Relaxed structures from a DFT study of MeOH adsorbed on Si(111), with one F on each top Si atom

They can include metastable forms and reference structures, such as a clean host or a free molecule. Learned potentials proposed many of the starting structures, and made any amorphous part.

A slab (CF9H13OSi54), relaxed in r2SCAN+rVV10 with the first 27 atoms held:
78
Lattice="11.531 0 0 -5.7655 9.9862 0 0 0 27" pbc="T T F"
H 1.922 1.11 5
H 5.766 1.11 5
H 9.609 1.11 5
H 0 4.438 5
H 3.844 4.438 5
H 7.687 4.438 5
H -1.922 7.767 5
H 1.922 7.767 5
H 5.766 7.767 5
Si 1.922 1.11 6.495
Si 5.766 1.11 6.495
Si 9.609 1.11 6.495
Si 0 4.438 6.495
Si 3.844 4.438 6.495
Si 7.687 4.438 6.495
Si -1.922 7.767 6.495
Si 1.922 7.767 6.495
Si 5.766 7.767 6.495
Si 0 0 7.28
Si 3.844 0 7.28
Si 7.687 0 7.28
Si -1.922 3.329 7.28
Si 1.922 3.329 7.28
Si 5.766 3.329 7.28
Si -3.844 6.657 7.28
Si 0 6.657 7.28
Si 3.844 6.657 7.28
Si 0.001 0.001 9.625
Si -1.919 3.327 9.625
Si 1.921 3.327 9.625
Si 5.765 3.355 9.64
Si 3.865 6.645 9.639
Si 7.665 6.645 9.64
Si 0 6.661 9.621
Si -1.917 9.984 9.621
Si 1.918 9.984 9.621
Si 0.002 2.218 10.417
Si 3.85 2.217 10.394
Si 7.684 2.218 10.391
Si -1.923 5.551 10.391
Si 1.924 5.551 10.391
Si -3.839 8.873 10.393
Si 0.002 8.875 10.418
Si 3.842 8.873 10.391
Si 5.764 5.549 10.541
Si 3.847 2.213 12.739
Si 7.689 2.21 12.736
Si 1.921 5.548 12.735
Si -1.913 5.551 12.736
Si -3.836 8.877 12.738
Si 3.843 8.877 12.734
Si 0.003 2.217 12.776
Si 0.003 8.874 12.778
Si 5.76 5.552 12.976
Si 1.934 1.102 13.513
Si 5.768 1.116 13.511
Si 9.605 1.103 13.51
Si 0.004 4.445 13.51
Si 7.741 4.407 13.536
Si -1.926 7.762 13.512
Si 1.934 7.76 13.507
Si 3.788 4.402 13.562
Si 5.769 7.834 13.562
F 1.955 1.09 15.116
F 5.774 1.146 15.117
F 9.578 1.091 15.114
F 3.491 4.244 15.131
F 7.987 4.264 15.128
F 0 4.473 15.114
F -1.949 7.742 15.117
F 1.97 7.739 15.115
F 5.757 8.173 15.13
O 5.787 5.54 15.881
H 6.547 5.096 16.267
H 4.091 6.51 16.466
C 4.945 6.022 16.932
H 4.582 5.199 17.55
H 5.471 6.754 17.548

A slab (CF9H13OSi54), relaxed in r2SCAN+rVV10 with the first 27 atoms held:
78
Lattice="11.531 0 0 -5.7655 9.9862 0 0 0 27" pbc="T T F"
H 1.922 1.11 5
H 5.766 1.11 5
H 9.609 1.11 5
H 0 4.438 5
H 3.844 4.438 5
H 7.687 4.438 5
H -1.922 7.767 5
H 1.922 7.767 5
H 5.766 7.767 5
Si 1.922 1.11 6.495
Si 5.766 1.11 6.495
Si 9.609 1.11 6.495
Si 0 4.438 6.495
Si 3.844 4.438 6.495
Si 7.687 4.438 6.495
Si -1.922 7.767 6.495
Si 1.922 7.767 6.495
Si 5.766 7.767 6.495
Si 0 0 7.28
Si 3.844 0 7.28
Si 7.687 0 7.28
Si -1.922 3.329 7.28
Si 1.922 3.329 7.28
Si 5.766 3.329 7.28
Si -3.844 6.657 7.28
Si 0 6.657 7.28
Si 3.844 6.657 7.28
Si 7.688 0.004 9.622
Si 1.922 3.331 9.625
Si 5.77 3.325 9.62
Si 9.606 3.326 9.621
Si -3.843 6.68 9.638
Si 0.003 6.657 9.625
Si 3.842 6.657 9.625
Si -5.742 9.972 9.64
Si -1.944 9.972 9.64
Si -0.001 2.214 10.391
Si 3.847 2.214 10.39
Si 7.689 2.218 10.417
Si -1.924 5.546 10.391
Si 1.923 5.548 10.418
Si 5.77 5.545 10.39
Si 0 8.88 10.394
Si 3.846 8.88 10.394
Si -3.843 8.872 10.54
Si -0.006 2.223 12.736
Si 3.851 2.223 12.735
Si -1.92 5.545 12.735
Si 5.766 5.545 12.733
Si 0.005 8.881 12.739
Si 3.84 8.881 12.739
Si 7.688 2.222 12.778
Si 1.923 5.55 12.776
Si -3.843 8.867 12.975
Si 5.76 1.106 13.511
Si 9.617 1.107 13.512
Si 1.923 1.167 13.536
Si -0.007 4.435 13.51
Si 3.853 4.435 13.509
Si 7.688 4.45 13.506
Si 1.923 7.778 13.513
Si -1.86 7.734 13.562
Si 5.706 7.734 13.561
F 5.731 1.095 15.117
F 9.646 1.095 15.118
F 1.926 1.451 15.128
F -0.028 4.416 15.114
F 3.876 4.416 15.114
F 7.688 4.49 15.114
F -1.575 7.555 15.131
F 5.42 7.551 15.129
F 1.924 7.802 15.117
O -3.846 8.893 15.881
H -3.844 9.772 16.269
H -3.846 6.938 16.457
C -3.845 7.919 16.927
H -2.949 8.009 17.544
H 6.79 8.009 17.545
